* tetragonal PdSe (P42/m), +1% uniaxial strain parallel to [100]: GGA-PBE mean density of states in a window of roughly ±0.4 eV centred on EF 0.216 states/eV per atom
* Bi2ScSbTe6, isolated sheet: r²SCAN (remark: doubtful) electron affinity χ 4.60 eV